Computed values

AlSb (F-43m), (110) surface, 10.9 Å film by DFT (r2SCAN) -> conduction band minimum below the vacuum level 4.26 eV; vs experiment: electron affinity 3.65 eV (single crystal, (110) face, photoelectric threshold minus gap)
lithium cobalt oxide LiCo2O4 (P2/m) by DFT (r2SCAN) (remark: doubtful) -> mean density of states in a window of roughly ±0.4 eV centred on E_F 0.320 states/eV per atom, spin polarization around the Fermi energy -81.70 %
hafnium tin oxide HfSn3O8 (C2/m) by DFT (LDA) -> average distance between Sn and its 6 nearest neighbours 2.059 Å
lead tin selenide PbSn4Se5 (I4/mmm) by DFT-PBE (remark: doubtful: it includes the strain energy of another functional's geometry) -> formation energy per atom -0.44 eV per atom
beta-magnesium chloride, neutral vacant Mg site, +1% biaxial strain in the (0001) plane, 72-atom supercell by DFT (LDA) -> total spin moment per cell 1.995 μ_B, maximum local spin moment 0.270 μ_B
In4Ga2As3P3 (P1) by rSCAN (remark: doubtful: it includes the strain energy of another functional's geometry) -> mixing energy relative to In2GaP3 and In2GaAs3 in the Imm2 structure 9.305 meV/atom
Re (rhenium) (P63/mmc), (10-11)-oriented surface, 8.7-Å-thick slab by EAM (force field) -> surface energy per unit area 2.54 J/m2
ordered Hf0.5Zr0.5O2 (P21/m), (0 1 0)-oriented surface, 7.1-Å-thick slab by DFT-PBEsol -> average nearest-neighbour interatomic distance 2.008 Å, slab thickness between the outermost nuclei 5.677 Å, shortest interatomic distance 1.982 Å
ordered Hf0.25Zr0.75 (P63/mmc) by DFT-PBEsol -> mean density of states in a window of roughly ±0.2 eV centred on E_F 0.933 states/eV per atom
Ta-W compound TaW (C2/m), (1 0 0)-oriented surface, 11.2-Å-thick slab by PW91 -> theoretical bandgap energy 0.00 eV
Sn3S4Se2 (C2/m), sheet, 1 layer by HSE06@PBE -> conduction band minimum below the vacuum level 4.98 eV
tin platinum sulfide SnPtS4 (P2/m) by HSE06@PBE -> theoretical smallest valence-to-conduction band gap at the same k-point 1.695 eV
Sb2SeSTe (P2/m), Al incorporated on the Sb sublattice (next to 2 S, 1 Se and 3 Te), on 1 of 16 sublattice sites by vdW-DF-cx (remark: doubtful: it includes the strain energy of another functional's geometry) -> substitution energy E_sub -1.19 eV
niobium germanide NbGe3 (Pm-3n) by DFT-PBE -> mean density of states in a window of roughly ±0.4 eV centred on E_F 0.929 states/eV per atom
calcium scandium zirconium oxide CaSc2ZrO6 (P21/c) by PET-OMat-S (machine-learned potential) -> volume per atom 13.0 Å3/atom
NbO2 (C2/m), (001) surface, 6.3 Å film by DFT-PBEsol -> work function 2.54 eV